Within DFT (r2SCAN), interstitial H next to interstitial H in α-quartz GeO2 in P3121 (charge 0, C2 symmetry, atom: the other of the defect's two H, with 1 H as neighbours) is found to have a largest principal self-force constant with all other atoms frozen of 37.2 eV/Å², a second-largest eigenvalue of the single-atom Hessian (all other atoms frozen) of 2.00 eV/Å², a self-force constant along the softest principal axis with the rest of the lattice frozen of 1.03 eV/Å² and a harmonic zero-point energy difference (H minus D) of 66 meV. The N_O defect in o-HfO2 in Pca21 (charge +3, at a 3-fold site of O, C1 symmetry, atom: the defect's N, with 2 O and 3 Hf as neighbours) was studied in DFT (r2SCAN), where its largest principal self-force constant with all other atoms frozen equals 33.1 eV/Å², its second-largest eigenvalue of the single-atom Hessian (all other atoms frozen) equals 24.9 eV/Å² and its self-force constant along the softest principal axis with the rest of the lattice frozen equals 11.9 eV/Å². Within DFT (r2SCAN), the (H_i–H_i) defect complex in zincblende ZnTe (charge 0, nearly D2d symmetry, atom: the other of the defect's two H, with 1 H as neighbours) is found to have a largest principal self-force constant with all other atoms frozen of 33.7 eV/Å², a second-largest eigenvalue of the single-atom Hessian (all other atoms frozen) of 0.87 eV/Å², a self-force constant along the softest principal axis with the rest of the lattice frozen of 0.48 eV/Å² and a harmonic zero-point energy difference (H minus D) of 55 meV. B on Al's site next to Y on Al's site in wurtzite AlN in P63mc (charge 0, Cs symmetry, atom: the defect's B, with 3 N as neighbours) was studied in DFT (r2SCAN), where its largest principal self-force constant with all other atoms frozen equals 32.8 eV/Å², its second-largest eigenvalue of the single-atom Hessian (all other atoms frozen) equals 25.2 eV/Å² and its self-force constant along the softest principal axis with the rest of the lattice frozen equals 12.9 eV/Å².